Simulation summary

Within DFT (PBEsol), Ca4MgPdSi2 (space group I4/mcm, #140) is found to have a formation energy of -0.52 eV per atom. PtV2Te3 (space group C2/m, #12) was studied in r2SCAN+rVV10, where its formation energy equals -0.48 eV per atom. Within DFT (r2SCAN), MgInSi (space group Cmcm, #63) is found to have a density of 4.15 g/cm³, an energy above competing phases of 63 meV/atom, a cohesive energy of 2.97 eV/atom and a states at Fermi level of 0.26 per eV per atom. TlMg2OsO6 (space group R3, #146) was studied in hybrid DFT (HSE06), where its calculated least direct gap equals 2.30 eV, its density equals 7.96 g/cm³ and its energy above competing phases equals 33 meV/atom. AlNbMoO7 (space group P2_1/c, #14) (treated as non-magnetic) was studied in r2SCAN+rVV10, where its density equals 5.06 g/cm³ and its cohesive energy equals 6.29 eV/atom. Cd6BeCoCr16S32 (space group P3m1, #156) was studied in hybrid DFT (HSE06), where its calculated least direct gap equals 2.13 eV. Within DFT (r2SCAN), Ag2HfTiO5 (space group Cmcm, #63) is found to have a volume of 15.2 Å³ per atom. Within DFT (r2SCAN), FeTa3N6 (space group P1, #1) is found to have a largest atomic moment of 3.38 μB, a magnetisation of 0.08 T and a size of the spin polarisation at Fermi level of 12 %. TiPd3Si3 (space group Pnma) was studied in DFT (r2SCAN), where its volume equals 15.1 Å³ per atom. Within diffusion Monte Carlo on cohesion (with LDA's fixed nodes), LiScSi (space group F-43m) is found to have a cohesive energy by diffusion Monte Carlo of 3.66 eV per atom. Os3IrB4 (space group P-6m2) (no spin) was studied in DFT (r2SCAN), where its bulk modulus equals 361 GPa. AlZrMoS5 (space group C2/m, #12) was studied in r2SCAN+rVV10, where its volume equals 19.8 Å³ per atom. Ni3Pd5Ag (space group I4mm, #107) was studied in DFT (r2SCAN), where its density equals 10.89 g/cm³, its energy above competing phases equals 24 meV/atom, its cohesive energy equals 4.15 eV/atom and its states at Fermi level equals 0.70 per eV per atom. Within r2SCAN+rVV10, Gd2PdAuSe5 (space group P-1, #2) is found to have a density of 8.10 g/cm³, an energy above competing phases of 54 meV/atom, a cohesive energy of 4.63 eV/atom and a states at Fermi level of 0.04 per eV per atom. LuCu7O12 (space group Im-3, #204) was studied in DFT (r2SCAN), where its net magnetic moment equals 0.00 μB per atom. Within r2SCAN+D4, Ti2V (space group P-3m1, #164) is found to have a shear modulus of 40 GPa and a Young's modulus of 107 GPa. AgFe2SnC2O4F12 (space group C2/m) was studied in r2SCAN+rVV10, by a search for non-collinear orders, where its net moment with spins free to turn equals 0.00 μB per formula unit. Within r2SCAN+U, BaLaMn2O5 (space group P4/nmm, #129) is found to have a calculated band gap of 0.00 eV. Ca2TiF6 (space group P-3m1, #164) was studied in r2SCAN+U, where its formation energy equals -3.95 eV per atom. Within DFT (r2SCAN), CdGa2ZrO6 (space group C2/c, #15) is found to have a calculated band gap of 3.28 eV. Within r2SCAN+U, FeRuTcO6 (space group C2) is found to have a net magnetic moment of 0.56 μB per atom. Mn2Si3O8 (space group P222_1, #17) was studied in DFT (r2SCAN), where its formation energy equals -2.65 eV per atom. Zr2TiBe3Si3 (space group P6_3/mcm, #193) was studied in DFT (r2SCAN), where its volume equals 14.0 Å³ per atom. AlTiNS2 (space group P3m1, #156) was studied in r2SCAN+rVV10, where its formation energy equals -1.38 eV per atom.